First-principles data

| Crystal | Space group | System | Functional | Formation energy [eV/atom] |
|---|---|---|---|---|
| Cu$_2$HfO$_5$ | Imm2, orthorhombic | - | r2SCAN meta-GGA | -1.6 |
| Mg$_2$ZnO$_3$ | R3m, rhombohedral | - | r2SCAN meta-GGA | -2.4 |
| TiSi$_2$N$_4$ | P4$_1$22, tetragonal | - | r2SCAN meta-GGA | -1.2 |
| AuSbF2 | P-1 | - | r2SCAN+rVV10 | -1.6 |
| Ti$_3$Ru$_{10}$B$_6$ | P3m1, trigonal | spin polarisation off | r2SCAN meta-GGA | -0.3 |
| AgScMoO$_5$ | Cccm, orthorhombic | - | r2SCAN meta-GGA | -2.3 |
| ScCo$_3$Ge$_3$ | C2/m, monoclinic | - | r2SCAN meta-GGA | -0.3 |
| RhNb$_2$O$_7$ | P4$_2$/mnm, tetragonal | - | r2SCAN+rVV10 | -2.3 |
| Ba$_3$Sb$_2$P$_4$ | P2$_1$, monoclinic | - | r2SCAN meta-GGA | -0.9 |
| Co$_2$Sn$_2$Ge | P-3m1, trigonal | - | r2SCAN meta-GGA | 0.0 |
| BiCu$_4$O$_3$ | P-1, triclinic | - | r2SCAN+rVV10 | -0.7 |
| Sn2C | P-3m1 | - | r2SCAN meta-GGA | 0.9 |
| BaU$_2$O$_6$ | P4/mmm, tetragonal | - | r2SCAN+U | -3.5 |
| Fe5AgSe2 | P4mm | - | r2SCAN+rVV10 | -0.1 |
| Ta$_2$Ni$_3$CuGa$_2$ | Pn-3m, cubic | - | r2SCAN meta-GGA | -0.3 |
| Sc$_4$Si | I4/m, tetragonal | - | r2SCAN meta-GGA | -0.3 |